hydrogen interstitial (H_i) in a-In-Ga-Sn-O with In:Ga:Sn = 4:1:1 (q = +1, O–H group with O–In = 2.08, 2.10, 2.49 Å and H···O = 1.81 Å to the next O) was studied in r2SCAN meta-GGA (remark: a learned potential made the glass; this method's wavenumbers just missed their lab check), where its O-H stretching frequency in the harmonic approximation equals 3493 cm⁻¹, its r(O–H) equals 0.977 angstrom and its H Bader charge equals 0.63 e.

Within r2SCAN meta-GGA, hydrogen interstitial (H_i) in a-In-Ga-Mg-O with In:Ga:Mg = 1:1:1 (charge state -1, H forms a hydroxyl on an O with one Mg (2.06 Å) and two In neighbours (2.17, 2.31 Å), nearest other O 2.69 Å from H) (remark: a learned potential made the glass; this method's wavenumbers just missed their lab check) is found to have an O-H stretching frequency in the harmonic approximation of 3344 cm⁻¹, a r(O–H) of 0.979 angstrom and a H Bader charge of 0.48 e.

H interstitial in amorphous In-Si-O (In:Si = 14:1) (q = -1, O–H group with O–In = 2.23, 2.27, 2.39 Å and H···O = 1.72 Å to the next O) was studied in r2SCAN meta-GGA (remark: a learned potential made the glass; this method's wavenumbers just missed their lab check), where its O-H stretching frequency in the harmonic approximation equals 3099 cm⁻¹, its r(O–H) equals 0.996 angstrom and its H Bader charge equals 0.59 e.

H interstitial in amorphous In-W-O (In:W = 5:1) (charge state +1, H forms a hydroxyl on an O with one W (2.16 Å) and two In neighbours (2.24, 2.63 Å), nearest other O 1.97 Å from H) was studied in r2SCAN meta-GGA (remark: a learned potential made the glass; this method's wavenumbers just missed their lab check), where its O-H stretching frequency in the harmonic approximation equals 3584 cm⁻¹, its r(O–H) equals 0.973 angstrom and its H Bader charge equals 0.61 e.